Calculated properties

scandium-doped wurtzite GaN (50% of cation sites), (0001) film at +2% biaxial strain, one quasi-random Ga24Sc24N48 cell by DFT-PBEsol (remark: not checked against measurements) => longitudinal sound velocity v_33^D 6.45 km s⁻¹
gadolinium-doped wurtzite AlN (33.3% of cation sites), (0001) film at +3% biaxial strain, one quasi-random Al32Gd16N48 cell by DFT-PBEsol (remark: not checked against measurements) => longitudinal sound velocity v_33^D 6.63 km s⁻¹
Mg/Sn co-substituted wurtzite GaN with cation-site fractions of 25% Mg and 25% Sn, stress-free, one quasi-random Ga24Mg12Sn12N48 cell by DFT (LDA) (remark: not checked against measurements; the gap is narrow, which makes responses unsure) => longitudinal sound velocity v_33^D 7.24 km s⁻¹
Mg/Zr co-substituted wurtzite AlN with cation-site fractions of 12.5% Mg and 12.5% Zr, stress-free, one quasi-random Al36Mg6Zr6N48 cell by hybrid DFT (HSE06) => longitudinal sound velocity v_33^D 9.08 km s⁻¹